Simulation summary

crystal; symmetry; system; method; remark; result; expt.
AuAs3O8; C2/m, No. 12; -; PBEsol; doubtful; "direction-averaged optical dielectric constant 4.703; zero-frequency electronic refractive index (directional average) 2.169"; -
KBaSb; F-43m, No. 216; -; LDA; doubtful; "direction-averaged optical dielectric constant 6.348; zero-frequency electronic refractive index (directional average) 2.520"; -
Na2BePbP2; P3m1; -; PBEsol; doubtful; "direction-averaged optical dielectric constant 11.27; zero-frequency electronic refractive index (directional average) 3.357"; -
Cs2AgBiBr6 double perovskite; -; +1% biaxial strain in the (111) plane; PBEsol; -; "direction-averaged optical dielectric constant 5.433; zero-frequency electronic refractive index (directional average) 2.331; refractive index difference ne − no -0.004"; -
SnB2O3F2; P31m; -; EV93; -; "direction-averaged optical dielectric constant 3.223; zero-frequency electronic refractive index (directional average) 1.795; refractive index difference ne − no -0.037"; -
Be3Zn3Se5Te; P3m1; -; PBEsol; doubtful; "direction-averaged optical dielectric constant 6.997; zero-frequency electronic refractive index (directional average) 2.645"; -
rock-salt LiBr; -; -; LDA; -; "direction-averaged optical dielectric constant 3.692; zero-frequency electronic refractive index (directional average) 1.921; refractive index difference ne − no 0.000"; electronic permittivity 3.16 (square of refractive index), refractive index 1.784 (at 589 nm, 298 K)
zinc-blende SnC; -; -; PBEsol; doubtful; "direction-averaged optical dielectric constant 10.32; zero-frequency electronic refractive index (directional average) 3.212"; -
Rb2ZnSnTe4; I-42m, No. 121; -; PBEsol; doubtful; "direction-averaged optical dielectric constant 8.135; zero-frequency electronic refractive index (directional average) 2.852"; -
SnMgSeTe; P63mc, No. 186; -; AK13; -; "direction-averaged optical dielectric constant 6.758; zero-frequency electronic refractive index (directional average) 2.600; refractive index difference ne − no -0.080"; -
Ag2ClI; P3m1; +1.5% uniaxial strain along [11-20]; PBEsol; doubtful; "direction-averaged optical dielectric constant 4.974; zero-frequency electronic refractive index (directional average) 2.230"; -
KBaBi; F-43m, No. 216; -; PBEsol; doubtful; "direction-averaged optical dielectric constant 6.865; zero-frequency electronic refractive index (directional average) 2.620"; -
C5H8BrIN2OTe; P-1, No. 2; -; HLE16; -; "direction-averaged optical dielectric constant 3.314; zero-frequency electronic refractive index (directional average) 1.821"; -
LiKSO4; I-4; -; PBEsol; -; "direction-averaged optical dielectric constant 2.115; zero-frequency electronic refractive index (directional average) 1.454; refractive index difference ne − no -0.004"; "LiKSO4 (II, P63): size of the birefringence 0.0006 (at 546.1 nm); LiKSO4 (P63): refractive index 1.4762 (single crystal, at 486 nm, along c)"
Zr5SnN8; F-43m, No. 216; -; PBEsol; doubtful; "direction-averaged optical dielectric constant 10.03; zero-frequency electronic refractive index (directional average) 3.167"; -
Cs2US4; I4/mmm, No. 139; -; PBEsol; doubtful; "direction-averaged optical dielectric constant 8.005; zero-frequency electronic refractive index (directional average) 2.829"; -
TiSiC2; P63mc, No. 186; on the lattice of HfSiC2; PBEsol; doubtful; "direction-averaged optical dielectric constant 13.17; zero-frequency electronic refractive index (directional average) 3.628"; -
HfTiO4; P-421m, No. 113; +1.6% biaxial strain in the (001) plane; PBEsol; -; "direction-averaged optical dielectric constant 6.089; zero-frequency electronic refractive index (directional average) 2.468; refractive index difference ne − no 0.163"; HfTiO4 (orthorhombic, Pbcn): refractive index 2.2 (film, at 550 nm, annealed, XPS Hf:Ti 0.38:0.62)
KBe4As3; P4/mmm, No. 123; -; PBEsol; doubtful; "direction-averaged optical dielectric constant 9.246; zero-frequency electronic refractive index (directional average) 3.041"; -
KNa2P; R3m, No. 160; -; HLE16; doubtful; "direction-averaged optical dielectric constant 4.717; zero-frequency electronic refractive index (directional average) 2.172"; -
LaCuF4; P4/mmm, No. 123; -; PBEsol; doubtful; "direction-averaged optical dielectric constant 3.115; zero-frequency electronic refractive index (directional average) 1.765"; -
FrRb2Ag3Sb2; R-3m, No. 166; -; PBEsol; doubtful; "direction-averaged optical dielectric constant 8.381; zero-frequency electronic refractive index (directional average) 2.895"; -
Li2ThBi2; P-3m1, No. 164; -; PBEsol; doubtful; "direction-averaged optical dielectric constant 16.77; zero-frequency electronic refractive index (directional average) 4.095"; -
NaAg2VS3Se; Cm, No. 8; -; PBEsol; doubtful; "direction-averaged optical dielectric constant 4.461; zero-frequency electronic refractive index (directional average) 2.112"; -